DFT results

## beryllium dichloride (BeCl<sub>2</sub>) [P-3m1, #164], atomically thin sheet, 3-layer stack
PBE+D3(BJ) results
conduction band minimum below the vacuum level: 1.71 eV

## (110) alpha-cristobalite gallium(III) phosphate surface, 4.8 Å thick film
HSE06@PBE results
conduction band minimum below the vacuum level: 3.24 eV

## w-aluminium nitride, neutral nitrogen vacancy defect, 36-site supercell, μ_Al at the Al-rich limit
DFT-PBEsol results
defect formation enthalpy ΔH<sub>f</sub>: 3.09 eV

## (10-10) ε-tantalum(III) nitride surface [P-62m, #189], 12.0 Å thick film
DFT-PBEsol results
work function φ: 4.45 eV
measured: TaN (phase not stated): work function 4.3 eV (film, approximate, gate metal)

## GeSiO<sub>4</sub> [C222<sub>1</sub>, #20], phosphorus dopant on an oxygen site (site 1 of 2), 1 out of 16
DFT-PBE results
M<sub>tot</sub> per cell: 1 Bohr magnetons
maximum site-projected spin moment: 0.382 Bohr magnetons

## β-InSe [P63/mmc]
PET-OMat-S+D3(BJ) (machine-learned potential) results
formation energy: -0.49 eV/atom
measured: InSe (phase not stated): formation enthalpy -118 kJ/mol, or -0.6115 eV/atom (powder, 298.15 K, uncertainty 13 kJ/mol, auxiliary data not documented, oxygen combustion calorimetry)

## In3Ga3Al2As8 [P3m1], Pb substituting for Ga (site 2 of 3), 1 in 9
PET-OMat-S+D3(BJ) (machine-learned potential) results
substitution energy: 1.24 eV

## dimolybdenum nitride (Mo<sub>2</sub>N) [R-3m, #166], (11-20) face, 4.4 Å thick film
DFT (LDA) results
theoretical bandgap: 0.00 eV
measured: bulk Mo2N (phase not stated): band gap 0 eV (a metal, no gap)

## hafnium zirconate (HfZrO<sub>4</sub>) [I4<sub>1</sub>/a, #88], (110) face, 3.6 Å thick film
HSE06@PBE results
ionisation energy: 7.39 eV

## HfSnTe3S [No. 6]
PBE+D3(BJ) results
density of states within about 0.4 eV of the Fermi energy: 0.328 states/eV per atom
energy of mixing ΔE<sub>mix</sub> (reference states: HfSnS<sub>4</sub> and HfSnTe<sub>4</sub>, both in space group P2/m): -22.14 meV atom⁻¹

## HfZrGe2O8 [I-4m2]
SevenNet-l3i5+D3(BJ) (machine-learned potential) results
modulus of rigidity (Hill average): 84.74 GPa
E<sub>VRH</sub>: 223.4 GPa
single-crystal elastic constant C11: 363.1 GPa
single-crystal elastic constant C12: 78.05 GPa
single-crystal elastic constant C13: 139.2 GPa
single-crystal elastic constant C33: 430.4 GPa

## MnVO<sub>4</sub> (manganese vanadium oxide) [Cmmm, #65], titanium dopant on a vanadium site, 25% Ti doping
DFT-r2SCAN results
M<sub>tot</sub> per cell: 15 Bohr magnetons
maximum site-projected spin moment: 2.637 Bohr magnetons

## zinc-blende SiGe [F-43m]
DFT-PBE results
cell length a: 5.612 Å

## Ba2SrCdFe2O6 [C2/m]
SevenNet-l3i5 (machine-learned potential) results
modulus of rigidity (Hill average): 44.95 GPa
E<sub>VRH</sub>: 113.0 GPa
ω<sub>max</sub>(Γ) of the simulation cell: 463.2 cm⁻¹
energy of mixing ΔE<sub>mix</sub> (reference states: Sr<sub>3</sub>CdFe<sub>2</sub>O<sub>6</sub> and Ba<sub>3</sub>CdFe<sub>2</sub>O<sub>6</sub>, both in space group C2/m): 5.905 meV atom⁻¹
Poisson's ratio from the Hill-averaged bulk and shear moduli: 0.258
longitudinal sound speed in the polycrystalline material: 4.860 km/s

## WMoO<sub>6</sub> (tungsten molybdenum oxide) [P4mm, #99], neutral molybdenum vacancy defect, 32-atom supercell
DFT-PBEsol results
mean radial shift ⟨Δr⟩ of the defect's first neighbours (negative if inward): -0.141 Å
maximum host-atom displacement: 0.876 Å

## gallium monoselenide (GaSe), atomically thin sheet
DFT-PBEsol results
cell length a: 3.744 Å
unit cell dimension b: 6.478 Å
nearest-neighbor distance averaged over all atoms: 2.445 Å
geometric thickness (center to center of the outermost atoms): 4.782 Å
mean interatomic distance between selenium and its 3 nearest neighbouring atoms: 2.460 Å

## LiBi<sub>2</sub>NbO<sub>6</sub> (lithium bismuth niobium oxide) [Pm, #6]
DFT-PBEsol results
cell length a: 5.387 Å
unit cell dimension b: 3.739 Å
unit cell dimension c: 8.043 Å
mass per unit volume: 6.348 g/cm³
nearest-neighbor distance averaged over all atoms: 2.017 Å
conventional unit cell angle β: 97.63 °

## Ge<sub>2</sub>Sc<sub>2</sub>SeTe<sub>4</sub> [Cm, #8]
DFT-PBE results
formation energy: -0.77 eV/atom

## ZnSiPAs [Cc, #9], germanium dopant on a silicon site, 1 out of 8
rev-vdW-DF2 results
theoretical largest spacing between adjacent energy levels near the Fermi level: 1.126 eV
theoretical electronic gap between occupied and empty levels: 1.126 eV

## K<sub>2</sub>Au<sub>8</sub>Sn<sub>3</sub>Ge (potassium gold tin germanide) [Fmm2, #42]
WC results
density of states within about 0.4 eV of the Fermi energy: 0.330 states/eV per atom

## MgCdSi2As4 [I-4]
PET-MAD-S 1.6 (machine-learned potential) results
transverse elastic wave velocity in the polycrystal: 2.743 km/s
θ<sub>D</sub>^el: 316.6 K

## schiavinatoite (BNbO<sub>4</sub>)
PW91 results
remark: doubtful: it includes the strain energy of another functional's geometry
formation energy: -2.59 eV/atom

## B6P5N [P31m]
GFN1-xTB (tight binding) results
theoretical bandgap: 2.44 eV

## BaSr3S4 [Pm-3m]
rSCAN results
theoretical bandgap: 2.77 eV

## Sr<sub>2</sub>PdO<sub>3</sub> (strontium palladium oxide) [Immm, #71], (010) face, 7.9 Å thick film
DFT-r2SCAN results
surface energy: 1.24 J/m2

## Ta2Nb3N5 [Amm2]
DFT-PBE results
formation energy: -1.17 eV/atom

## Hf-Ti compound HfTi<sub>3</sub> [Imm2, #44], (100) face, 7.5 Å thick film
DFT-PBE results
remark: doubtful: it includes the strain energy of another functional's geometry
surface energy: 1.96 J/m2

## Cd<sub>2</sub>Hg<sub>2</sub>Se<sub>3</sub>Te [Pm, #6], neutral mercury vacancy defect (next to 3 Se and 1 Te), supercell size: 32 atoms, reference: pure elements
DFT-r2SCAN results
remark: doubtful: it includes the strain energy of another functional's geometry
defect formation enthalpy ΔH<sub>f</sub>: 1.78 eV

## HfTaO<sub>4</sub> (hafnium tantalum oxide) [R-3m, #166]
SevenNet-l3i5 (machine-learned potential) results
mean atomic volume: 10.7 Å^3/atom

## SnSi<sub>7</sub> (tin silicide) [R3, #146], gallium dopant on a tin site, 1 out of 4
DFT-r2SCAN results
theoretical electronic gap between occupied and empty levels: 0.000 eV

## SnCdTe<sub>2</sub> (tin cadmium telluride) [R-3m, #166], (11-20) face, 8.6 Å thick film
DFT-PBE results
density of states within about 0.2 eV of the Fermi energy: 0.122 states/eV per atom

## Ta<sub>2</sub>AsP [Imm2, #44]
DFT-PBE results
remark: without LO-TO splitting
highest Γ-point phonon frequency: 375 cm⁻¹